ZrNbMoN<sub>3</sub> [P6<sub>3</sub>22] | GGA-PBEsol | elastic stiffness coefficient c<sub>33</sub>: 741.3 GPa | elastic stiffness coefficient c<sub>44</sub>: 248.9 GPa | ν<sub>H</sub>: 0.260 | isotropic aggregate V<sub>P</sub>: 8.179 km s⁻¹ | v<sub>t</sub> (polycrystal): 4.659 km s⁻¹ | Θ<sub>D</sub> (elastic): 698.1 K
ScHf<sub>3</sub>N<sub>2</sub>S<sub>2</sub> [P3m1] | GGA-PBEsol | elastic stiffness coefficient c<sub>33</sub>: 319.9 GPa | elastic stiffness coefficient c<sub>44</sub>: 145.2 GPa | ν<sub>H</sub>: 0.251 | isotropic aggregate V<sub>P</sub>: 5.783 km s⁻¹ | v<sub>t</sub> (polycrystal): 3.337 km s⁻¹ | Θ<sub>D</sub> (elastic): 458.1 K
K2Li2SeTe [P4mm] | HSE | elastic stiffness coefficient c<sub>33</sub>: 35.30 GPa | elastic stiffness coefficient c<sub>44</sub>: 12.56 GPa | ν<sub>H</sub>: 0.240 | isotropic aggregate V<sub>P</sub>: 3.720 km s⁻¹ | v<sub>t</sub> (polycrystal): 2.176 km s⁻¹ | Θ<sub>D</sub> (elastic): 238.9 K
MgCu<sub>2</sub>Al<sub>3</sub> [P4/mmm] | GGA-PBEsol | elastic stiffness coefficient c<sub>33</sub>: 151.9 GPa | elastic stiffness coefficient c<sub>44</sub>: 46.15 GPa | polarization-averaged intraband plasma energy: 7.613 eV | Drude ħω_p (ab-plane component): 7.950 eV | Drude ħω_p (c-axis component): 6.890 eV | ρ<sub>0λ</sub> averaged over transport directions: 9.279 10⁻¹⁶ Ω m²